DFT results

Calculations on Rb2NaIrCl6 (rubidium sodium iridium chloride) (P-3m1) with r2SCAN+rVV10 yield a CBM effective mass of 1.40 mₑ.
Calculations on Sr2Mg4InSn3 intermetallic (P-4m2) with DFT (r2SCAN) yield an ε″ (interband, 0.5 eV) of 9.1, an ε″ (interband, 0.75 eV) of 11, an ε″ (interband, 1 eV) of 8.3, an ε″ (interband, 1.25 eV) of 13, an ε″ (interband, 1.5 eV) of 13 and an ε″ (interband, 2 eV) of 15.
Calculations on RbHoMgCl6 (rubidium holmium magnesium chloride) (P-31c) with r2SCAN+rVV10 (remark: 4f levels left out) yield an E above hull of 26 meV atom⁻¹ and a mass per unit volume of 2.97 g/cm³.
Calculations on Rb2CaV3F12 (rubidium calcium vanadium fluoride) (R-3m) with r2SCAN+U yield an E_form of -3.34 eV atom⁻¹.